Simulation summary

1. amorphous phase of In-Ga-Zn-O with 2:1:2 cation stoichiometry, H atom (of a hydroxyl; nearest O at 0.968 and 2.77 Å; its O has In at 2.21 Å (which has 5 O), In at 2.25 Å (6 O)) at interstitial H (charge -1; as a hydroxyl; nearest metals In at 2.6 Å, In at 2.6 Å, Zn at 2.7 Å, Zn at 2.8 Å and Zn at 3.0 Å): HSE06 on r2SCAN geometries (remark: such values missed their lab check, which had only other elements; a learned potential made the glass; it may ionize in a larger cell; metals trap two of the electrons, and in HSE06 such forms are almost never as stable as charge +1; includes a lasting rearrangement of the glass) quadrupole coupling C_Q of ²H 0.305 MHz, field-gradient asymmetry η 0.01